Calculated properties

Cu on Si's site with added H near the interface of SiO2 on Si(001), 3.6 Å into the Si from interface 1 / r2SCAN meta-GGA (remark: one site in one model; not checked against measurements) / Eb (positive if bound) vs. H_i at a depth of 7.1 Å in Si, at EF = Ev(Si): 1.54 eV / binding energy Eb vs. H_i located 7.1 Å into the Si (EF at mid-gap of Si, positive = bound): 1.68 eV / binding energy with respect to the hydrogen interstitial 7.1 Å deep in the silicon (positive when bound) for a Fermi level at the silicon conduction band edge: 1.61 eV